AuBaSb (P-6m2, No. 187) | r²SCAN+rVV10 | mean Bader charge (Ba) 1.36 e | mean Bader charge (Au) -0.84 e | mean Bader charge (Sb) -0.52 e
PtIr<sub>3</sub>Sc<sub>4</sub> (R-3m, No. 166) | DFT-r2SCAN (remark: elastically unstable) | elastic constant (C11) 232 GPa | elastic constant (C12) 163 GPa | elastic constant (C13) 119 GPa | elastic constant (C33) 277 GPa | elastic constant (C44) 2.3 GPa | elastic constant (C14) -55.1 GPa
AlAg<sub>2</sub>Li (Fm-3m, No. 225) | DFT-r2SCAN | mean Bader basin volume (Li) 3.3 Å³ | mean Bader basin volume (Ag) 23.6 Å³ | mean Bader basin volume (Al) 11.7 Å³
BeSb<sub>2</sub>F<sub>12</sub> (P1, No. 1) | DFT-HSE06 | calculated band gap 6.99 eV
CH<sub>5</sub>B<sub>9</sub>Br<sub>5</sub>Cs (P4/nmm, No. 129) | DFT-HSE06 | calculated band gap 4.51 eV
WK<sub>3</sub>S<sub>4</sub> (Pnma, No. 62) | r²SCAN+rVV10 | net magnetic moment 0.00 μB per atom
In<sub>2</sub>Ag<sub>3</sub>Ba (Cmcm, No. 63) | DFT-r2SCAN | interband ε2 (3 eV) 9.2 | interband ε2 (5 eV) 4.2
ZnAu<sub>4</sub>Ca (Cmcm, No. 63) | DFT-r2SCAN | volume 19.3 Å³ per atom